Computed values

r2SCAN+rVV10 run on AgZnGaTe3 (Cm) finished: b-axis electron effective mass = 0.085 mₑ, electron effective mass at 22° from the c axis = 0.12 mₑ, me* at 22° from the (100) plane normal = 0.15 mₑ
r²SCAN run on RaBe2Si2O7 (No. 31) finished: effective mass of electrons along the crystallographic a axis = 0.41 mₑ, electron effective mass me* along the c direction = 0.41 mₑ, b-axis electron effective mass = 0.42 mₑ
r²SCAN run on Li2BaV2O7 (No. 155) finished: electron effective mass in the ab plane = 7.0 mₑ, electron effective mass me* along the c direction = 2.4 mₑ
r2SCAN+rVV10 run on PdHfSe2 (No. 14) finished: electron effective mass me* along the c direction = 0.59 mₑ, b-axis electron effective mass = 1.1 mₑ, electron effective mass m* parallel to the reciprocal axis a* = 25 mₑ
r2SCAN+rVV10 run on SbPS4 (C2221) finished: b-axis electron effective mass = 0.48 mₑ, effective mass of electrons along the crystallographic a axis = 0.78 mₑ, electron effective mass me* along the c direction = 0.99 mₑ
r2SCAN+rVV10 run on RhF4 (Cmmm) finished: b-axis electron effective mass = 23 mₑ, electron effective mass me* along the c direction = 27 mₑ
r2SCAN+rVV10 run on KLaSiTe4 (No. 4) finished: b-axis electron effective mass = 0.53 mₑ, me* at 4° from a = 1.5 mₑ, electron effective mass me* at 4° from the (001) normal = 9.9 mₑ
r²SCAN run on Sr8Ga16S31 (No. 1) finished: me* at 7° from a = 1.4 mₑ, effective mass of electrons at an angle of 22° to the crystallographic b axis = 8.4 mₑ, electron effective mass me* at 5° from the (001) normal = 39 mₑ
r²SCAN run on Ba2BiNbO6 (No. 12) finished: electron effective mass me* at 5° from the (001) normal = 0.49 mₑ, b-axis electron effective mass = 0.54 mₑ, me* at 5° from a = 0.97 mₑ
r²SCAN run on BaLu2O4 (No. 63) finished: effective mass of electrons along the crystallographic a axis = 0.34 mₑ, b-axis electron effective mass = 0.65 mₑ, electron effective mass me* along the c direction = 1.1 mₑ
r2SCAN+U+rVV10 run on Cs2TlTiBr6 (No. 2) finished: me* at 6° from a = 2.0 mₑ, electron effective mass me* at 4° to [1−1−1] = 3.6 mₑ, electron effective mass me* at 6° to [01−1] = 14 mₑ
r2SCAN+rVV10 run on Cs2Y2PuS6 (No. 12) finished: effective mass of electrons along the crystallographic a axis = 24 mₑ
r2SCAN+rVV10 run on KGdTeSe (No. 160) finished: electron effective mass in the ab plane = 0.59 mₑ, electron effective mass me* along the c direction = 0.89 mₑ
r²SCAN run on Ba2IrH5 (No. 107) finished: electron effective mass in the ab plane = 1.1 mₑ, electron effective mass me* along the c direction = 0.96 mₑ
r2SCAN+rVV10 run on Rb2MnS3 (Cmce) finished: effective mass of electrons along the crystallographic a axis = 0.49 mₑ, electron effective mass me* along the c direction = 1.1 mₑ, b-axis electron effective mass = 1.1 mₑ
r²SCAN run on Ba3SrCa2W2O12 (No. 1) finished: electron effective mass me* at 27° to [01−1] = 0.77 mₑ, me* at 15° from the (100) plane normal = 0.92 mₑ, electron effective mass me* at 5° to [111] = 1.4 mₑ